Simulation summary

compound  symmetry  case  method  remark  surface energy [J m⁻²]
(010) monoclinic ordered Hg₀.₅Zn₀.₅S surface  Cm  9.8 Å film  MACE-MPA-0 (machine-learned potential)  -  0.25
CoNiGe  Pmc21  (100) surface, 9.4 Å film  LDA  doubtful: it includes the strain energy of another functional's geometry  2.55
Rb2CoO3  Cmce  (110) surface, 7.8 Å film  WC  not the ground state; doubtful: it includes the strain energy of another functional's geometry  0.38
(100) orthorhombic CuZn₃Ga surface  Cmcm  8.6 Å film  MS1  doubtful: it includes the strain energy of another functional's geometry  0.89